According to r²SCAN, decohesion at a (111) layer of zinc atoms substituting for rhodium in cubic elemental rhodium (Fm-3m) (1 Zn per 4 primitive in-plane unit cells (planar density 4.0 × 10¹⁴ cm⁻²), electrically neutral cell, fracture plane between layers initially 2.19 Å apart) (remark: not checked against measurements; r2SCAN probably overstates the clean faces' magnetism) has a rigid ΔW_sep per Zn atom (doped minus pure crystal) of -0.34 eV, a theoretical cohesive strength for rigid-block separation of 32.7 GPa and a peak traction change Δσ_max/σ_max,0 relative to the pure crystal of -5.4 %.